DFT results

According to PET-OMat-S (machine-learned potential), BeZnSi2Sb4 (space group No. 82) has a C44 of 43.36 GPa, a frequency of the highest optical mode at Γ in the computed cell of 473.5 cm⁻¹, a Poisson's ratio (Voigt–Reuss–Hill average) of 0.238, an aggregate compressional wave velocity V_P of 4.592 km s⁻¹, a v_t (polycrystal) of 2.692 km s⁻¹ and a Debye temperature derived from elastic moduli of 297.6 K. At the Stillinger-Weber (force field) level, Zn3S2Te (space group No. 119) shows a C44 of 26.60 GPa, a Poisson's ratio (Voigt–Reuss–Hill average) of 0.354, an aggregate compressional wave velocity V_P of 5.228 km s⁻¹, a v_t (polycrystal) of 2.483 km s⁻¹ and a Debye temperature derived from elastic moduli of 293.3 K.